the gas-phase reaction InEt2(hmds) + H2O → InEt(hmds)(OH) + C2H6, hmds: bis(trimethylsilyl)amido / ωB97M-V//PBE0-D3(BJ) (remark: not checked against measurements) / ΔH(298 K) of reaction -59.6 kJ mol⁻¹ / Δ_rG (298 K, 1 bar) -61 kJ mol⁻¹ / Δ_rG (500 K, 1 bar) -63 kJ mol⁻¹ / Δ_rG (700 K, 1 bar) -65 kJ mol⁻¹
clean (111) surface of copper, intact adsorbed CF, surface coverage 1.14 nm⁻² / r2SCAN on r2SCAN+rVV10 geometries / post-adsorption work function φ 4.97 eV
Al₂SiO₅ (amorphous), one Ar atom, lowest-energy site in one cell, centered 2.91 Å from the nearest atom of the pristine glass, shortest contact Ar–O 3.00 Å / r2SCAN+rVV10 (remark: not checked against measurements; a learned potential made the glass; bonds of the glass change) / insertion energy (from the gas phase, negative when bound) -0.23 eV / zero-point vibrational energy (ZPVE) correction to the solution energy 0.01 eV
gas-phase dissociation SiH2(SiMe3) → SiH2 + SiMe3 / PBE0-D3(BJ)//ωB97X-D3(BJ) (remark: not checked against measurements) / BDE at 0 K 2.72 eV